First-principles data

HSE06 ΔSCF on r2SCAN+rVV10 geometries run on (101) face of alpha-cristobalite SiO2 carrying 4.9 hydroxyls per square nanometre as single silanols, surface O atom (bonded to Si, and to Hf of the adsorbate; 0.4 Å below the adsorbate-free surface's top heavy atom) beside the adsorbed product of the step Hf-O-H* + TiCl4 → Hf-O-TiCl3* + HCl (earlier: HfCl4 binds at O-H and loses Cl as HCl, then H2O replaces the grafted group's Cl with OH, releasing HCl (three times)), surface concentration Γ = 0.61 nm⁻² (remark: its lab check passed, but had no case like this; the product may have lower forms) finished: core-level O 1s binding energy (from the vacuum level of the adsorbate-free surface, calibrated to one measured line) = 537.42 eV, core-level O 1s binding-energy shift (relative to the substrate's own line) = -0.53 eV
PBEsol ΔSCF on r2SCAN+rVV10 geometries run on hydroxylated α-Al2O3(0001), with 15.3 bridging OH per nm², surface O atom (bonded to H and 2 Al, and to Zn of the adsorbate; donating 2 H bonds to O; level with the adsorbate-free surface's top heavy atom; one of 2 alike) beside the adsorbed product of the step O-H* + ZnEt2 → O-ZnEt* + C2H6, coverage 0.73 per nm² (remark: its lab check passed, but had no case like this; the product may have lower forms) finished: core-level O 1s binding energy (from the vacuum level of the adsorbate-free surface, calibrated to one measured line) = 535.43 eV, core-level O 1s binding-energy shift (relative to the substrate's own line) = 1.09 eV
HSE06 ΔSCF on r2SCAN+rVV10 geometries run on hydroxyl-covered monoclinic ZrO2(-111) with a bridging OH density of 4.5 × 10¹⁴ cm⁻², O atom (in C5H7O2; bonded to C, and to 2 Zr of the surface) of reacted acetylacetone (enol) (split into C5H7O2 (on Zr) and H (on O)), surface concentration Γ = 0.75 nm⁻² (remark: its lab check passed, but had no case like this; other products may be lower) finished: core-level O 1s binding energy (from the vacuum level of the adsorbate-free surface, calibrated to one measured line) = 536.41 eV, core-level O 1s binding-energy shift (relative to the substrate's own line) = 1.78 eV
r2SCAN ΔSCF on r2SCAN+rVV10 geometries run on amorphous InGaZnO4 surface with OH at an areal density of 6.9 nm⁻², surface O atom (bonded to Ga and In, and to Ti of the adsorbate; 0.4 Å below the adsorbate-free surface's top heavy atom) beside the adsorbed product of the step O-H* + Ti(NMe2)4 → O-Ti(NMe2)3* + HNMe2, surface concentration Γ = 0.86 nm⁻² (remark: its lab check passed, but had no case like this; one small patch, and a learned potential made the glass; the surface is metastable, as it has a lower form; the product may have lower forms) finished: core-level O 1s binding energy (from the vacuum level of the adsorbate-free surface, calibrated to one measured line) = 534.87 eV, core-level O 1s binding-energy shift (relative to the substrate's own line) = 0.32 eV, initial-state part of the O 1s shift (relative to the substrate's own line) = 0.23 eV, final-state (screening) part of the O 1s shift (relative to the substrate's own line) = 0.09 eV
RPBE ΔSCF on r2SCAN+rVV10 geometries run on Mo(110)-(2×1)-O (θ = 1/2, 3-fold hollow sites), O atom (bonded to C and Al, and to 2 Mo of the surface) of intact adsorbed AlMe2(OiPr), surface concentration Γ = 0.89 nm⁻² (remark: its lab check passed, but had no case like this; at best metastable, as a reacted form is lower) finished: core-level O 1s binding energy (from the Fermi level, calibrated to one measured line) = 531.69 eV
PBEsol ΔSCF on r2SCAN+rVV10 geometries run on HfO2(-111) (monoclinic, hydroxylated, 2.3 terminal OH nm⁻² + 2.3 bridging OH nm⁻²), O atom (bonded to C, and to Hf of the surface; O-C 1.28 Å, O-surface Hf 2.22 Å) of intact adsorbed W(CO)6, surface concentration Γ = 0.76 nm⁻² (remark: its lab check passed, but had no case like this; a bond of the surface opens) finished: core-level O 1s binding energy (from the vacuum level of the adsorbate-free surface, calibrated to one measured line) = 536.57 eV, core-level O 1s binding-energy shift (relative to the substrate's own line) = 1.23 eV
RPBE ΔSCF on r2SCAN+rVV10 geometries run on bare Ru(0001), O atom (bonded to H and C, and to Ru of the surface) of intact adsorbed iPrOH, coverage 0.99 per nm² finished: core-level O 1s binding energy (from the Fermi level, calibrated to one measured line) = 532.77 eV